First-principles data

At the r²SCAN level, a neutral Ta-on-Ru antisite in MgTaRuIr [F-43m] (32-atom cell) shows a mean radial shift ⟨Δr⟩ of the defect's first neighbours (negative if inward) of 0.054 Å and a maximum host-atom displacement of 0.063 Å.
According to r2SCAN+rVV10, $\mathrm{Zn_{Au}}$ (next to 9 Au and 3 Cu) in Au$_5$Cu [P$\bar{6}$2m, #189] (1 in every 30 substituted) (remark: doubtful) has a substitution energy E$_{sub}$ of -0.6 eV.
According to PET-MAD-S 1.6 (machine-learned potential), ordered W$_{0.5}$Mo$_{0.5}$ [Fd$\bar{3}$m, #227] has a heat of formation of 0.0 eV/atom.
According to HSE, $\mathrm{Ge_{Pb}}$ (6-fold site) in lead sesquioxide (Pb$_2$O$_3$) [R$\bar{3}$, #148] (1 in every 16 substituted) (remark: doubtful: it includes the strain energy of another functional's geometry) has a substitution energy E$_{sub}$ of -2.7 eV.
According to GGA-PBEsol, $\mathrm{Hf_{Ta}}$ (site 2 of 2) in ordered Zr$_{0.5}$Ti$_{0.5}$TaSi$_4$ [Pmm2, #25] (1 in every 8 substituted) has an electronic density of states near the Fermi level (within about 0.4 eV) of 0.396 states/eV per atom.
According to r²SCAN, the (11$\bar{2}$0) surface plane of ordered In$_{0.25}$Ga$_{0.75}$P$_{0.75}$Sb$_{0.25}$ [P3m1, #156] (8.1 Å thick film) has a surface energy per unit area of 0.5 J/m^2.
At the r2SCAN+rVV10 level, $\mathrm{Pd_{Cu}}$ in V$_3$Cu$_2$ [I4/mmm, #139] (1 in every 10 substituted) shows a substitution energy E$_{sub}$ of -0.7 eV.
At the r²SCAN level, $\mathrm{P_{N}}$ (site 5 of 5) in Hf$_6$Zr$_2$CN$_7$ [Pmmm, #47] (1 in every 14 substituted) shows a lattice constant a of 4.605 Å, a unit-cell edge length b of 4.605 Å, a c-axis lattice parameter of 9.215 Å, a ⟨d⟩ from the doped site to its 6 NNs of 2.419 Å and a volumetric strain based on volume per atom of 3.281 %.